Computed values

| compound | space group | theory | remark | result |
|---|---|---|---|---|
| Mg₆S₄SeTe | Cm, #8 | AK13 | doubtful | directional harmonic mean hole mass ⟨1/mh*⟩⁻¹ 1.740 m₀ |
| Au₄Br₃IS₄ | P1, #1 | rVV10 | doubtful: the gap is so narrow that the bands may be inverted | directional harmonic mean hole mass ⟨1/mh*⟩⁻¹ 1.501 m₀ |
| AlBeInSSe₃ | P1, #1 | HSE06 | - | directional harmonic mean hole mass ⟨1/mh*⟩⁻¹ 0.533 m₀; alloy formation enthalpy from the I-4 parent compounds BeInAlSe₄ and BeInAlS₄ 3.336 meV/atom |
| HgMg₄SSe₄ | R3m, #160 | SOGGA | - | directional harmonic mean hole mass ⟨1/mh*⟩⁻¹ 0.283 m₀ |